| Crystal | Space group | Theory | Remark | CBM effective mass [m_e] |
|---|---|---|---|---|
| monoclinic Cs₄H₄TeS₃ | Cm | DFT (r2SCAN) | - | 0.51 |
| tetragonal Cs₂TeCl₄IBr | I4mm | PBEsol+D3 | - | 0.38 |
| triclinic Cu₂HgBr₂I₂ | P1 | HSE03+SOC | - | 0.27 |
| rhombohedral MgZn₃SeTe₃ | R3m | DFT (r2SCAN) | - | 0.13 |
| tetragonal Zn₅S₄Se | I4̄ | DFT-PBEsol | - | 0.15 |
| SrMgHgN2 | I4mm | hybrid DFT (HSE06) | - | 0.57 |
| hexagonal NaLiS₂ | P6̄m2 | BEEF-vdW | - | 0.32 |
| trigonal Hf₂TiGeC₄ | P3m1 | hybrid DFT (HSE06) | - | 0.53 |
| rhombohedral Ga₂Al₂BN₅ | R3m | hybrid DFT (HSE06) | - | 0.41 |
| rhombohedral BaZnS₂ | R3̄m | DFT-PBEsol | - | 0.39 |
| InGa2Al2P5 | I-4m2 | r2SCAN+D3(BJ)-ATM+SOC | - | 0.32 |
| CsGaNH | P3m1 | TASK | - | 0.45 |
| Sr2CdO3 | Immm | DFT-PBEsol | - | 0.31 |
| tetragonal Ga₂SiTe | I4̄2d | PBEsol+D3 | doubtful | 0.16 |
| monoclinic Sr₂CAs₂ClBr | Cm | OFR2 | doubtful | 2.24 |
| BaSrNBr | R3m | DFT-PBEsol | - | 0.64 |
| orthorhombic Ba₂SrCaS₄ | Cmmm | DFT (r2SCAN) | doubtful | 0.44 |
| monoclinic Tl₅Br₃I₂ | C2/m | DFT (r2SCAN) | - | 0.30 |
| orthorhombic CdZn₄Se₄Te | Imm2 | PBEsol+D3(BJ) | - | 0.09 |
| monoclinic Y₄N₂BrCl₅ | Cm | r2SCAN+D3(BJ)-ATM | - | 1.38 |
| monoclinic Li₂ZnBr₃Cl | Cm | SG4 | - | 0.38 |
| trigonal Na₂PbCl₆ (sodium hexachloroplumbate) | P3̄m1 | optB86b-vdW | doubtful: it relaxed to a cell whose proportions differ from the given one's by over 8% | 0.44 |
| monoclinic CdHgZnSe₃ | Cm | r2SCAN+D3(BJ) | - | 0.06 |
| tetragonal TaAsO₅ | P4/n | DFT-PBEsol | - | 0.61 |